Calculated properties

cubic GaN (110) covered by Ag<sub>2</sub>SO<sub>4</sub> (011) by r²SCAN+rVV10 with HSE06 band edges => valence band offset of Ag<sub>2</sub>SO<sub>4</sub> with respect to GaN -1.05 eV, conduction band offset of Ag<sub>2</sub>SO<sub>4</sub> with respect to GaN -0.892 eV